orthorhombic HfTi2WN4 [Pmm2] was studied in r2SCAN meta-GGA, where its formation energy per atom equals -1.44 eV per atom.

Within vdW-DF2, orthorhombic ZnSiSb2 [Pna21] is found to have a formation energy per atom of 0.02 eV per atom.

Within SG4, SrCaNI [P-3m1] is found to have a formation energy per atom of -1.17 eV per atom.

Within HSE06 hybrid DFT, tetragonal NaRbK2OI2 [I4mm] is found to have a formation energy per atom of -1.38 eV per atom.

Within DFT (PBEsol), Nb2MoZn [P4/mmm] is found to have a formation energy per atom of -0.07 eV per atom.

trigonal InBAl6N8 [P3m1] was studied in PET-MAD-S 1.6 (machine-learned potential), where its formation energy per atom equals -1.22 eV per atom.

Within r²SCAN+SOC, monoclinic CaCd2Ga2N4 [Cm] is found to have a formation energy per atom of -0.26 eV per atom.

monoclinic LaIn2BiTe4 [P2/m] was studied in PET-OMat-S (machine-learned potential), where its formation energy per atom equals -0.65 eV per atom.

Within PET-OMat-S (machine-learned potential), tetragonal Cu3PtGa4 [P4/mmm] is found to have a formation energy per atom of -0.11 eV per atom.

ZrAg2In [F-43m] was studied in r2SCAN meta-GGA, where its formation energy per atom equals -0.10 eV per atom.

Within r²SCAN+rVV10, monoclinic ordered Y2Si1.5Ge0.5O7 [Pm] is found to have a formation energy per atom of -3.38 eV per atom.

Within HSE06 hybrid DFT, SrAlPd2Ga [I-4m2] is found to have a formation energy per atom of -0.79 eV per atom.

Zr2N [Pnnm] was studied in HSE06 hybrid DFT, where its formation energy per atom equals -1.35 eV per atom.

orthorhombic ordered Cd0.75Zn0.25Te [Pmm2] was studied in r2SCAN meta-GGA, where its formation energy per atom equals -0.56 eV per atom.

Rb2InBiBr6 [R3] was studied in HSE06 hybrid DFT, where its formation energy per atom equals -1.30 eV per atom.

In3Ga3As4Sb2 [P3m1] was studied in vdW-DF-cx, where its formation energy per atom equals -0.17 eV per atom.

Within HSE06 hybrid DFT, tetragonal KNa2BN2 [I4/mmm] is found to have a formation energy per atom of -0.54 eV per atom.

CuInTe2 [I-42d] was studied in optB88-vdW (remark: doubtful: it includes the strain energy of another functional's geometry), where its formation energy per atom equals -0.17 eV per atom. When it is measured, the formation enthalpy is -107.1 kJ/mol.

Within rMS-RPBEl, tetragonal CaMg2Ag3 [P4/mmm] is found to have a formation energy per atom of -0.26 eV per atom.

rhombohedral Ga2CO [R-3m] was studied in r²SCAN+rVV10, where its formation energy per atom equals -0.51 eV per atom.

Within MACE-MPA-0 (machine-learned potential), tetragonal Ca3Ag2Ga [P4/mmm] is found to have a formation energy per atom of -0.37 eV per atom.

Within r²SCAN+D3(BJ), NaLiZrF6 [P312] is found to have a formation energy per atom of -3.66 eV per atom.

Within r2SCAN meta-GGA, orthorhombic NaNO2 [Amm2] is found to have a formation energy per atom of -0.88 eV per atom. As measured, NaNO2 (Imm2) has a formation enthalpy of -358.65 kJ/mol, or -0.92929 eV/atom (298 K).

orthorhombic Au2CuAl [Cmmm] was studied in DFT-LDA (remark: doubtful: it includes the strain energy of another functional's geometry), where its formation energy per atom equals -0.28 eV per atom.

Within r2SCAN meta-GGA, cubic Nb2MoPt [Fm-3m] is found to have a formation energy per atom of -0.24 eV per atom.

Within SevenNet-0 (machine-learned potential), tetragonal Mo5CuAl2 [P-4m2] is found to have a formation energy per atom of -0.12 eV per atom.

Within r2SCAN meta-GGA, Cs2Mg2Si2O7 [P-31m] is found to have a formation energy per atom of -2.62 eV per atom.

Within PET-OMat-S (machine-learned potential), orthorhombic Ca6Ni3PdRh2 [Immm] is found to have a formation energy per atom of -0.18 eV per atom.

orthorhombic ordered Zr0.5Ti0.5Si [Pmc21] was studied in DFT (PBEsol), where its formation energy per atom equals -0.90 eV per atom.

Within DFT-LDA, SrCaSe4 [P2/c] (remark: doubtful: this method may have relaxed the cell to another structure than the given one) is found to have a formation energy per atom of -1.33 eV per atom.

orthorhombic SnTaGe2 [Pmc21] was studied in OFR2, where its formation energy per atom equals 0.30 eV per atom.

Within DFT-LDA, tetragonal YHf2Rh3 [P4/mmm] is found to have a formation energy per atom of -0.86 eV per atom.